Calculated properties

Compound & Symmetry & Theory & Longitudinal elastic wave velocity of the polycrystalline aggregate [km s⁻¹] & Polycrystalline shear wave velocity vs [km s⁻¹] & Elastic Debye temperature [K] \\
\hline
La2CoGaO6 & R-3 & PBEsol, from the elastic constants & 5.86 & 2.54 & 366 \\